Within DD-PBE0 on HSE06 geometries, a substitutional Ca impurity at the Ga site adjacent to a substitutional In impurity at the Ga site in gallium nitride (GaN) (charge +1, spin 1, about Cs symmetry, nucleus: Ga with 4 N at 1.93 to 1.95 Å, 4.67 Å from the atom with the most spin, mean of 2 alike) (remark: the isotropic part lacks core polarization) is found to have a Fermi contact term for ⁶⁹Ga of -6.88 MHz and a ⁶⁹Ga anisotropic hyperfine parameter b (A∥ = a + 2b) of 1.66 MHz.